DFT results

* ordered In0.8Ga0.2As0.6Sb0.4 in No. 160, at a pressure of 1.5 GPa: PET-OMat-S (machine-learned potential) lowest q = 0 optical phonon frequency ν_opt (minus sign if imaginary) 24.45 cm^-1
* ordered Ca3In0.5Ga0.5O in No. 225: N12 lowest q = 0 optical phonon frequency ν_opt (minus sign if imaginary) 55.75 cm^-1
* Co2AlSi2 in No. 164, +3% biaxial (0001) strain at constant perpendicular cell length: PET-OMat-S (machine-learned potential) lowest q = 0 optical phonon frequency ν_opt (minus sign if imaginary) 177.3 cm^-1
* V6Mo3ZnW2 in No. 71: MACE-MPA-0 (machine-learned potential) lowest q = 0 optical phonon frequency ν_opt (minus sign if imaginary) 124.0 cm^-1
* Ag2Cu in No. 140: PET-OMAD-S (machine-learned potential) lowest q = 0 optical phonon frequency ν_opt (minus sign if imaginary) 64.56 cm^-1
* L12 AuCu3 in No. 221: HISS lowest q = 0 optical phonon frequency ν_opt (minus sign if imaginary) 125.4 cm^-1
* ordered Zr1.5Ti0.5InC in No. 156: PET-MAD-S 1.6 (machine-learned potential) lowest q = 0 optical phonon frequency ν_opt (minus sign if imaginary) 58.34 cm^-1
* ordered InP0.125As0.875 in No. 160: r2SCAN lowest q = 0 optical phonon frequency ν_opt (minus sign if imaginary) 23.33 cm^-1, average lattice thermal conductivity at 300 K 21.24 W/mK, basal-plane (⊥ c) lattice thermal conductivity at T = 300 K 21.67 W/mK, lattice thermal conductivity κ_L along c at 300 K 20.39 W/mK, mean κ_lat of the monoisotopic crystal at T = 300 K 21.28 W/mK